DFT results

Calculations on TlNbO3 [Pm-3m] with HSE06 yield a computed smallest direct band-gap energy Eg,dir of 0.76 eV and a computed fundamental gap including spin–orbit effects of 0.72 eV.

Calculations on trigonal Li2ZrF6 with HSE06 yield a computed smallest direct band-gap energy Eg,dir of 9.23 eV, a density ρ of 3.62 g cm⁻³ and a decomposition energy (negative if stable) of -16 meV per atom.

Calculations on BaHSI [R3m] with HSE06 yield a computed smallest direct band-gap energy Eg,dir of 4.94 eV.

With HSE06, we obtain for AgBiO2 [R-3m] a computed smallest direct band-gap energy Eg,dir of 3.02 eV and a density ρ of 7.87 g cm⁻³.

With HSE06, we obtain for chalcopyrite MnSiP2 a computed smallest direct band-gap energy Eg,dir of 2.28 eV.

With HSE06, we obtain for AlPaTiO6 [P312] a computed smallest direct band-gap energy Eg,dir of 4.65 eV.

Calculations on clinopyroxene ZnSiO3 [C2/c] with r²SCAN yield a computed smallest direct band-gap energy Eg,dir of 4.34 eV.

Calculations on Cd(HCO2)2 [Pnnm] with HSE06 yield a computed smallest direct band-gap energy Eg,dir of 6.04 eV.

Calculations on Na2BaTiS4 [I-42d] with PBEsol yield a computed smallest direct band-gap energy Eg,dir of 2.13 eV.

Calculations on HoO(IO3) [Pca21] with HSE06 (remark: 4f levels left out) yield a computed smallest direct band-gap energy Eg,dir of 4.12 eV.

With r²SCAN, we obtain for Ag44O15 [P-42m] a computed smallest direct band-gap energy Eg,dir of 0.71 eV.

Calculations on ordered K2Zr0.5Ti0.5O3 [Cm] with r²SCAN yield a computed smallest direct band-gap energy Eg,dir of 4.23 eV.